A sheet of ZrSSe was studied in DFT (LDA) (remark: doubtful), where its CBM depth below vacuum equals 5.73 eV.
A two-dimensional structure of YTe₂I₂ was studied in DFT (PBEsol), where its CBM depth below vacuum equals 4.53 eV.
Within DFT (PBEsol), a two-dimensional structure of In₂SeS (isotropic in-plane strain of +2.4%) (remark: doubtful) is found to have a CBM depth below vacuum of 4.79 eV.
Within rSCAN, a two-dimensional structure of Sn₃PbO₄ (uniaxially strained in-plane by +0.8%, normal to a shortest lattice vector) (remark: doubtful) is found to have a CBM depth below vacuum of 2.71 eV.
A two-dimensional structure of Ge₄S₂SeTe was studied in DFT (PBEsol) (remark: doubtful), where its CBM depth below vacuum equals 3.40 eV.
Within DFT (r2SCAN), a two-dimensional structure of ScTeCl (+2% uniaxial strain along the shortest lattice vector) is found to have a CBM depth below vacuum of 4.91 eV.
A two-dimensional structure of WSSe (isotropic in-plane strain of +0.5%) was studied in DFT (PBE), where its CBM depth below vacuum equals 3.81 eV.
A two-dimensional structure of InGaS₂ was studied in PBE+D3(BJ) (remark: doubtful), where its CBM depth below vacuum equals 4.45 eV.
Within hybrid DFT (HSE06), a two-dimensional structure of InSbSeTe₂ (constrained to the BiSbSeTe₂ lattice) (remark: doubtful) is found to have a CBM depth below vacuum of 4.80 eV.
A sheet of InS (-1.6% uniaxial strain in its plane, at right angles to a shortest lattice vector) was studied in PBEsol+D3(BJ), where its CBM depth below vacuum equals 4.55 eV.
A two-dimensional structure of CaZnCl₄ (isotropic in-plane strain of +0.75%) was studied in PBE+D4, where its CBM depth below vacuum equals 3.95 eV.
A two-dimensional structure of MnNiP₂S₆ (+2% uniaxial strain along the shortest lattice vector) was studied in DFT (PBE), where its CBM depth below vacuum equals 5.17 eV.
Within revPBE, a two-dimensional structure of GeSb₂Se₄ (remark: doubtful) is found to have a CBM depth below vacuum of 4.76 eV.
Within HSE06@PBE, a two-dimensional structure of GeInSbSe₄ is found to have a CBM depth below vacuum of 4.73 eV.
Within PW91, a sheet of TiSnF8 is found to have a CBM depth below vacuum of 6.87 eV.
A two-dimensional structure of Sb₂S₃ (constrained to the Sb₂Se₃ lattice) was studied in DFT (PBE), where its CBM depth below vacuum equals 4.66 eV.
Within HSE06@PBE, a sheet of MoS2 is found to have a CBM depth below vacuum of 3.69 eV.
A two-dimensional structure of SnSb₂Te₄ (isotropic in-plane strain of +1.5%) was studied in DFT (PBEsol), where its CBM depth below vacuum equals 4.53 eV.
A two-dimensional structure of GeBiSbTe₄ was studied in rSCAN (remark: doubtful), where its CBM depth below vacuum equals 4.90 eV.
A sheet of GeSb2Se2Te2 (+3.6% biaxial strain in its plane) was studied in DFT (PBE) (remark: doubtful), where its CBM depth below vacuum equals 4.51 eV.
A sheet of InGaSSe was studied in HSEsol (remark: doubtful), where its CBM depth below vacuum equals 3.64 eV.
A two-dimensional structure of MoSTe (isotropic in-plane strain of +1.5%) was studied in HSE06@PBE (remark: doubtful), where its CBM depth below vacuum equals 3.06 eV.
Within DFT (PBE), a two-dimensional structure of WPBr (remark: doubtful) is found to have a CBM depth below vacuum of 5.56 eV.
A sheet of MgHgCl4 was studied in PBE+D3, where its CBM depth below vacuum equals 4.83 eV.
Within DFT (PBE), a sheet of Ga3TeSeS (+3% biaxial strain in its plane) is found to have a CBM depth below vacuum of 4.16 eV.
A two-dimensional structure of GaSe was studied in DFT (PBE), where its CBM depth below vacuum equals 3.98 eV.
Within PBEsol+D3(BJ), a two-dimensional structure of Sb₂SSeI₂ (isotropic in-plane strain of -3%) is found to have a CBM depth below vacuum of 4.11 eV.
A two-dimensional structure of MoSSe (isotropic in-plane strain of +3%) was studied in DFT (r2SCAN) (remark: doubtful), where its CBM depth below vacuum equals 4.34 eV.
A two-dimensional structure of FePTe₃ (uniaxially strained in-plane by +1%, normal to a shortest lattice vector) was studied in DFT (LDA), where its CBM depth below vacuum equals 4.89 eV.
Within DFT (PBE), a sheet of Bi3SbS3Te3 (-1% biaxial strain in its plane) (remark: doubtful) is found to have a CBM depth below vacuum of 4.73 eV.
Within PW91, a two-dimensional structure of HgGeI₄ is found to have a CBM depth below vacuum of 4.84 eV.
Within DFT (PBE), a sheet of WTe2 is found to have a CBM depth below vacuum of 3.63 eV.